Simulation summary

the FeRh2S4(100) surface [Fd-3m, cubic] (terminated by 2 S over 2 Rh, from the bulk band edges) was studied in r²SCAN, where its ionization energy equals 5.64 eV.
The (0001) surface of SrCaF4 [R-3m] (ending in F over Ca, from the bulk band edges) was studied in HSE, where its ionization energy equals 9.47 eV.
Within HSE, the Ca3MoO6(01-12) surface [R-3, rhombohedral] (terminated by CaO2 over Ca, from the bulk band edges) is found to have an ionization energy of 5.58 eV.
Within r2SCAN+rVV10, the AgTaO(SeO3)2(100) surface [Cmcm, orthorhombic] (terminated by Se over O, from the bulk band edges) is found to have an ionization energy of 5.07 eV.
Within HSE, the Bi14Mo5O36(100) surface [C2, monoclinic] (terminated by O over Bi, O and MoO2, from the bulk band edges) is found to have an ionization energy of 7.11 eV.
The (010) surface of Ca2CrSbO6 [P21/c] (ending in 2 O over Ca, from the bulk band edges) was studied in HSE, where its ionization energy equals 6.88 eV.
Within HSE, the Bi3FeO6(110) surface [Cmc2_1, orthorhombic] (terminated by O over Bi, O and Fe, from the bulk band edges) is found to have an ionization energy of 5.94 eV.
the HfGe2O6(100) surface [C2/c, monoclinic] (terminated by O over Hf, from the bulk band edges) was studied in HSE, where its ionization energy equals 9.12 eV.
the Cs3AlP2(10-1) surface [P2_1/c, monoclinic] (terminated by Cs over Cs and 2 Cs, from the bulk band edges) was studied in HSE, where its ionization energy equals 2.09 eV.
Within r²SCAN, the orthorhombic yttrium tungstate(100) surface (terminated by O over O and WO, from the bulk band edges) is found to have an ionization energy of 8.49 eV.
the Ca3CuIrO6(110) surface [C2/c, monoclinic] (terminated by CaO over O, from the bulk band edges) was studied in HSE, where its ionization energy equals 4.60 eV.
Within HSE, the Cu2GaAlSe2S2(110) surface [C2, monoclinic] (terminated by Cu over S, Cu, Se and Ga, from the bulk band edges) is found to have an ionization energy of 5.91 eV.
the huntite-type YSc3(BO3)4(01-12) surface (terminated by a half-occupied layer of O over YBO (out of YScB2O2), a half-occupied layer of O and O, from the bulk band edges) was studied in HSE, where its ionization energy equals 7.88 eV.
Within HSE, the BaSi7P10(01-1) surface [P1, triclinic] (terminated by P over Si and P, from the bulk band edges) is found to have an ionization energy of 5.13 eV.
The (201) surface of bixbyite In2O3 [Ia-3] (ending in half a plane of O over O (out of InO2), In, InO (out of InO2), half a plane of O and O, from the bulk band edges) was studied in r²SCAN, where its ionization energy equals 7.08 eV. In experiments on In2O3 (Ia-3), the ionisation energy is 8.15 eV.
The (001) surface of In2Te5(II) [C2/c] (ending in Te over Te and In, from the bulk band edges) was studied in HSE, where its ionization energy equals 5.29 eV.
the Cu2CdSnTe4(101) surface [I-42m, tetragonal] (terminated by a half-occupied layer of Cd over Te, from the bulk band edges) was studied in r2SCAN+rVV10, where its ionization energy equals 4.83 eV.
the CaYCuSe2S(001) surface [Cmcm, orthorhombic] (terminated by a half-occupied layer of CaCuS over Se, from the bulk band edges) was studied in HSE, where its ionization energy equals 5.35 eV.
The (001) surface of Rb2Li2GeO4 [P-1] (ending in Rb over O, from the bulk band edges) was studied in r²SCAN, where its ionization energy equals 3.64 eV.
Within HSE, the Rb2PdH4(101) surface [P4_2/mnm, tetragonal] (terminated by Rb over 2 H, from the bulk band edges) is found to have an ionization energy of 5.01 eV.
Within r²SCAN, the alpha′H-dicalcium silicate(010) surface (terminated by a half-occupied layer of Ca over O, from the bulk band edges) is found to have an ionization energy of 5.24 eV.
The (100) surface of BaGa2Sb2 [Pnma] (ending in GaSb over Sb, from the bulk band edges) was studied in r2SCAN+rVV10, where its ionization energy equals 4.63 eV.
the zinc silicate phase IV(011) surface (terminated by SiO over O, from the bulk band edges) was studied in r²SCAN, where its ionization energy equals 7.46 eV.
Within r2SCAN+rVV10, the (0001) surface of 1T-PtS2 [P-3m1] (ending in S over Pt, from the bulk band edges) is found to have an ionization energy of 5.85 eV.
Within HSE, the WOF3(100) surface [P2_12_12_1, orthorhombic] (terminated by F (out of OF) over F, F, W, O (out of OF), OF, W, F, F, F, F, W, OF and OF, from the bulk band edges) is found to have an ionization energy of 8.10 eV.
The (100) surface of Sn5TeSe4 [I4] (ending in half a plane of SnTe over SnSe, from the bulk band edges) was studied in HSE, where its ionization energy equals 4.38 eV.
the AgAsSeO6(0001) surface [P312, trigonal] (terminated by a half-occupied layer of Ag over 3 O, from the bulk band edges) was studied in HSE, where its ionization energy equals 5.93 eV.
Within HSE, the AgZn2AlTe4(110) surface [I-42m, tetragonal] (terminated by Te over 2 Zn, from the bulk band edges) is found to have an ionization energy of 5.72 eV.
Within HSE, the ZnInAsTe(11-20) surface [R3m, rhombohedral] (terminated by ZnInAsTe over ZnInAsTe, from the bulk band edges) is found to have an ionization energy of 5.43 eV.
the rocksalt lead telluride(111) surface [Fm-3m, cubic] (terminated by a half-occupied layer of Pb over Te, from the bulk band edges) was studied in HSE, where its ionization energy equals 4.32 eV. Experimentally, PbTe (Fm-3m) has an ionisation energy of 5 eV (sum of gap and electron affinity).
the Ag2Ga2Se3S(001) surface [C2, monoclinic] (terminated by Se over Ga, from the bulk band edges) was studied in HSE, where its ionization energy equals 6.21 eV.
Within r2SCAN+U, the double perovskite Ca2FeSbO6(10-1) surface (terminated by 2 O over O, from the bulk band edges) is found to have an ionization energy of 6.27 eV.